{"formula": "orthorhombic WMoRu4Ir2", "sg": "Amm2", "case": "neutral Ru-site vacancy (V_Ru) (site 2 of 3), 32-atom simulation cell", "xc": "PBEsol", "density of states within about 0.4 eV of the Fermi level [states/eV per atom]": 0.735}
{"formula": "tetragonal MgNbPt2", "sg": "P4/mmm", "case": "neutral Nb-site vacancy (V_Nb), 32-atom simulation cell", "xc": "vdW-DF3-opt2", "density of states within about 0.4 eV of the Fermi level [states/eV per atom]": 0.503}
{"formula": "B2 ruthenium aluminide", "sg": "Pm-3m", "case": "substitutional Pd impurity at the Al site (Pd_Al), site fraction 1/16", "xc": "HSE06", "density of states within about 0.4 eV of the Fermi level [states/eV per atom]": 0.575}
{"formula": "orthorhombic U2O2Cl5", "sg": "Cmmm", "xc": "PBEsol+U", "remark": "doubtful", "density of states within about 0.4 eV of the Fermi level [states/eV per atom]": 0.295, "spin polarisation near the Fermi level [%]": 100}